Computed values

Ge2O7ScY [No. 5] by DFT-r2SCAN => energy separation between the two highest valence bands 0.10 eV
CoH6KZn [No. 149] by DFT-r2SCAN => energy separation between the two highest valence bands 0.00 eV